Calculated properties

CeNiSnH in Pnma, H migration by the vacancy mechanism, path: the easiest that leads in all three directions by r2SCAN on a learned potential's paths -> energy barrier for 3D migration 1.19 eV
triclinic tungstia in P-1, O self-interstitial (O_i) by r2SCAN with HSE06 band edges -> number of unpaired electrons in the +2 charge state 0.00, number of unpaired electrons in the +1 charge state 1, number of unpaired electrons in the 0 charge state 0.00, number of unpaired electrons in the -2 charge state 0.00
SrSnP in P4/nmm, (001) surface, ending in SrP over Sn by r2SCAN+rVV10 -> surface energy γ 0.5 J/m^2
haidingerite (CaHAsO4·H2O), H vacancy (V_H), on the 8d position, fractional coordinates 0.19, 0.24, 0.31 by r2SCAN+rVV10 with HSE06 band edges -> number of unpaired electrons in the +1 charge state 0.00, number of unpaired electrons in the 0 charge state 1, number of unpaired electrons in the -1 charge state 0.00
orthorhombic ordered Ga0.2Al0.8P in Imm2, antisite P on the Al sublattice (P_Al), 4d site at (0, 0.4, 0), at the chemical potential limit giving the lowest defect formation energy by r2SCAN with HSE06 band edges -> defect formation energy at mid-gap 1.47 eV
hexagonal NiTa3S6 (10-11) surface in P6_322, S-terminated, with Ta, S, S, Ta, S, S, Ta, S and Ni beneath by r2SCAN -> work function φ 4.7 eV
CuAu-ordered In0.5Al0.5As, Mg incorporated on the Al sublattice (Mg_Al) by HSE06 -> (0/−1) defect level above the top of the valence band 0.04 eV, (0/−1) defect level below the bottom of the conduction band 1.49 eV
tetragonal AgHg2GaS4 in I-42m, Mg incorporated on the Ga sublattice (Mg_Ga) by r2SCAN with HSE06 band edges -> number of unpaired electrons in the +1 charge state 0.00, number of unpaired electrons in the 0 charge state 1, number of unpaired electrons in the -1 charge state 0.00
wollastonite (monocalcium silicate) in P-1, (001) surface plane, O-terminated, with Ca and SiO beneath, from the bulk band edges by r2SCAN -> IP 6.5 eV
CoSi2 in Cmce, (001) surface, ending in Si over 2 Co by r2SCAN -> work function φ 4.6 eV [expt.: CoSi2 (Fm-3m): work function = 4.4 eV (approximate mid-value of reported values)]
NbSbO4 in Pna21, Nb on Sb's site by DD-RSH-CAM -> (+2/+1) defect level above the top of the valence band 2.74 eV, (+2/+1) defect level below the bottom of the conduction band 1.56 eV, (+1/0) defect level above the top of the valence band 2.97 eV, (+1/0) defect level below the bottom of the conduction band 1.32 eV
tetragonal GeMoO4 (110) surface in I4_1md, terminated by 2 O, with GeMo beneath by r2SCAN -> work function φ 5.5 eV